Simulation summary

- PbZnSe$_2$ [Pmn2$_1$], same cell size and shape as HgZnSe$_2$: GW (G0W0@r2SCAN) (remark: doubtful: a control may not isolate what it is meant to, or may not be quite as described) theoretical direct band gap 1.512 eV
- Cd$_2$HgZnS$_4$ [P-4m2], same cell size and shape as Cd$_2$HgZnSe$_4$: AM05 theoretical direct band gap 0.440 eV
- Sr$_2$Se$_3$ [I4$_1$md], same cell size and shape as Ba$_2$Se$_3$: SOGGA theoretical direct band gap 0.458 eV
- MgZn5O6 [P-3m1]: r2SCAN theoretical direct band gap 1.978 eV
- Ba$_3$As$_2$P$_4$N$_8$O$_6$ [P-1], -2.4% axial strain in the [001] direction: r2SCANh theoretical direct band gap 5.267 eV, total energy per atom referenced to zero strain 4.163 meV atom⁻¹, σ (uniaxial, tension positive) -4.059 GPa
- NaGaAs [C2/m], at 3 GPa: rSCAN theoretical direct band gap 0.922 eV
- Mg$_3$Zn$_4$S$_5$Se$_2$ [R3m]: HSEsol theoretical direct band gap 2.907 eV
- chalcopyrite ZnSnP2 [I-42d], -0.8% uniaxial strain along [001]: HSE06 theoretical direct band gap 1.667 eV, total energy per atom referenced to zero strain 0.349 meV atom⁻¹, σ (uniaxial, tension positive) -0.614 GPa; vs experiment: unstrained ZnSnP2 (I-42d): band gap = 1.66 eV (298 K, direct)